Calculated properties

At the HSE06 on r²SCAN geometries level, Ge-doped GaP (F-43m, 6.25% of Ga sites substituted, 1.5×10²¹ cm⁻³) (non-SOC calculation, ordered array of neutral impurities, host at its undoped r2SCAN lattice constants) (remark: not checked against measurements; a negative gap means that bands overlap; its carriers are neither clearly free nor bound) shows a computed E_LUMO − E_HOMO of the doped cell over the sampled k-points of -0.323 eV.

According to HSE06 on r²SCAN geometries, Se-doped 4H-SiC (P6₃mc, 3.0×10²¹ cm⁻³, 6.25% of C sites substituted) (periodically repeated neutral dopants, h site coordinated by 4 Si, r2SCAN lattice constants of the pristine host, site symmetry 3m, no SOC) (remark: not checked against measurements; the structure may be peculiar to so small a cell; another form is close in energy, and other methods may prefer it) has a computed E_LUMO − E_HOMO of the doped cell over the sampled k-points of 0.901 eV.

At the HSE06 on r²SCAN geometries level, AlSb (F-43m) with Sn on 3.12% of the Al sites (5.4×10²⁰ cm⁻³) (periodic array of neutral dopants, at the undoped r2SCAN+rVV10 lattice, no spin-orbit coupling) (remark: not checked against measurements; a negative gap means that bands overlap) shows a computed E_LUMO − E_HOMO of the doped cell over the sampled k-points of -0.081 eV.

According to TASK on r²SCAN geometries, Cd-doped 4H-SiC (P6₃mc, 1.3×10²¹ cm⁻³, 2.78% of Si sites substituted) (periodically repeated neutral dopants, h site coordinated by 4 C, r2SCAN lattice constants of the pristine host, site symmetry 3m, no SOC) (remark: not checked against measurements; another form is close in energy, and other methods may prefer it) has a computed E_LUMO − E_HOMO of the doped cell over the sampled k-points of 0.098 eV.